We ran LDA on the ordered Mg<sub>0.5</sub>Zn<sub>0.5</sub>Se(11-20) surface (space group No. 160) (8.1 Å thick film) and found that its electron affinity is 3.88 eV.
We ran r2SCAN on BiSnCuAu (space group No. 156) and found that its lattice parameter a is 4.388 angstrom, its c-axis length is 5.335 angstrom, its D<sub>calc</sub> is 10.98 g/cm^3, its mean nearest-neighbor separation is 2.707 angstrom and its separation of the closest pair of atoms is 2.602 angstrom.
We ran r2SCAN on a 2D sheet of VMoS<sub>4</sub> (space group No. 51) (1-layer slab) and found that its workfunction is 6.07 eV.
When a neutral B interstitial in WMoSi4 (space group Pmmn) (24-atom cell, from the pure elements) is calculated with PBE, the formation enthalpy is 3.00 eV.
We ran SevenNet-0 (machine-learned potential) on the neutral Vac<sub>Ni</sub> defect in Al<sub>4</sub>CuNiW<sub>2</sub> (space group No. 123) (32-atom cell, μ<sub>i</sub> = μ<sub>i</sub>(pure element)) and found that its formation enthalpy is 0.53 eV.
We ran LDA on the (11-20) surface of MgZn4S5 (space group R3m) (5.7 Å film) and found that its mean nearest-neighbor separation is 2.259 angstrom, its film thickness measured between the outermost atomic centers is 4.206 angstrom and its separation of the closest pair of atoms is 2.220 angstrom.
When the ordered TiGe<sub>0.5</sub>Si<sub>1.5</sub>(100) surface (space group No. 5) (8.4 Å thick film) is calculated with PBEsol, the mean nearest-neighbor separation is 2.536 angstrom, the film thickness measured between the outermost atomic centers is 6.460 angstrom and the separation of the closest pair of atoms is 2.492 angstrom.
We ran PBEsol on the Al<sub>2</sub>SrSi<sub>2</sub>(11-20) surface (space group No. 164) (6.3 Å thick film) and found that its mean nearest-neighbor separation is 2.606 angstrom, its film thickness measured between the outermost atomic centers is 4.493 angstrom and its separation of the closest pair of atoms is 2.450 angstrom.
We ran PET-OMat-S (machine-learned potential) on a sheet of GeBi2Te4 (space group R3m) (1 layer) (remark: doubtful: it includes the strain energy of another functional's geometry) and found that its formation energy per atom is -0.15 eV atom⁻¹.
We ran PBEsol+D3(BJ) on zinc-blende GaP (space group No. 216) and found that its theoretical band-gap energy is 1.50 eV. In experiments on GaP (F-43m), the band gap is 2.27 eV (zincblende, 300 K).
When Pd5Cu2 (space group C2/m) is calculated with MEAM (force field), the bulk modulus is 178 GPa.
When the ordered AlAs<sub>0.5</sub>Sb<sub>0.5</sub>(11-20) surface (space group No. 160) (4.2 Å thick film) is calculated with PBEsol, the electron affinity is 3.76 eV.
We ran PBEsol on Cd substituting for Au in AgAuO (space group Cmme) (1 in 8) and found that its theoretical largest energy gap near the Fermi level is 0.406 eV and its theoretical HOMO-LUMO gap is 0.000 eV.
When the brookite TiO<sub>2</sub>(010) surface (space group No. 61) (13.8 Å thick film) is calculated with PBEsol, the theoretical minimum direct band gap is 2.277 eV. In experiments on bulk TiO2 (brookite, Pbca), the band gap is 3.1 eV.
We ran PBE on the (110) surface of B2 YAu (space group Pm-3m) (12.7 Å film) and found that its workfunction is 3.30 eV.
When the (111) face of purple plague (AuAl<sub>2</sub>) (6.9 Å thick film) is calculated with LDA, the DOS within ~0.2 eV of E<sub>F</sub> is 0.610 states/eV per atom.
When the Al<sub>3</sub>AuLa(100) surface (space group No. 107) (8.8 Å thick film) is calculated with PBE, the workfunction is 4.02 eV.
When CoW (space group No. 187) is calculated with PBEsol, the atomic volume is 13.1 Å³ per atom.
We ran PBE on a (111) film of Mg2Si (about 15 Å thick, with Be for the outermost Mg) and found that its theoretical band-gap energy is 0.27 eV.
We ran PBEsol on the LiNaSe(110) surface (space group No. 216) (13.8 Å thick film) (remark: doubtful: the cells may differ in a second way, such as a distortion that only some of them made, so their differences needn't come from the stated change) and found that its ionisation energy is 4.45 eV.
When the neutral Vac<sub>S</sub> defect (site 2 of 3) in a sheet of ordered WSe<sub>0.25</sub>S<sub>1.75</sub> (calculated in a cell of 36 atoms) is calculated with PBE (remark: doubtful), the electron affinity is 4.23 eV.
When the (010) surface of Ga (space group Cmce) (15.5 Å film) is calculated with PBE+D3(BJ) (remark: doubtful), the DOS within ~0.2 eV of E<sub>F</sub> is 0.502 states/eV per atom.
We ran LDA on the GdN(001) surface (space group No. 225) (12.2 Å thick film) and found that its mean nearest-neighbor separation is 2.353 angstrom, its film thickness measured between the outermost atomic centers is 9.671 angstrom and its separation of the closest pair of atoms is 2.311 angstrom.
We ran r2SCAN on the FeHfSi(010) surface (space group No. 62) (3.9 Å thick film) (remark: doubtful) and found that its workfunction is 4.28 eV.
When AlCuCoMn (space group No. 99) is calculated with SevenNet-l3i5 (machine-learned potential) (remark: not the ground state), the modulus of rigidity (Hill average) is 55.93 GPa, the Hill-averaged Young's modulus is 147.2 GPa, the stiffness matrix element C11 is 196.1 GPa, the stiffness matrix element C12 is 161.2 GPa, the stiffness matrix element C13 is 100.8 GPa and the stiffness matrix element C33 is 140.3 GPa.
We ran PBE0@PBE on the (010) face of alumotantite (TaAlO<sub>4</sub>) (5.7 Å thick film) and found that its theoretical minimum direct band gap is 6.958 eV.
When Al<sub>6</sub>WTi (space group No. 123) is calculated with PBE, the lattice parameter a is 3.820 angstrom and the c-axis length is 8.458 angstrom.
We ran LDA on the C49 TiSi<sub>2</sub>(100) surface (8.9 Å thick film) and found that its surface energy γ is 2.38 J m-2.
We ran PBEsol on ZnSiN<sub>2</sub> (space group No. 156) and found that its theoretical largest energy gap near the Fermi level is 0.631 eV and its theoretical HOMO-LUMO gap is 0.631 eV.
We ran r2SCAN on Mn2AlAs (space group P21) and found that its DOS within ~0.2 eV of E<sub>F</sub> is 0.506 states/eV per atom, its degree of spin polarisation around E<sub>F</sub> is -17.22 % and its largest on-site spin moment is 2.633 μ_B.
When the (001) surface of IrO2 (space group P42/mnm) (6.3 Å film) is calculated with PBEsol, the surface energy γ is 2.59 J m-2.
We ran PW91 on the Ag<sub>Pt</sub> defect (next to 2 Li and 10 Pt) in Pt<sub>7</sub>Li (space group No. 225) (sublattice concentration 1/28) and found that its DOS within ~0.4 eV of E<sub>F</sub> is 1.007 states/eV per atom.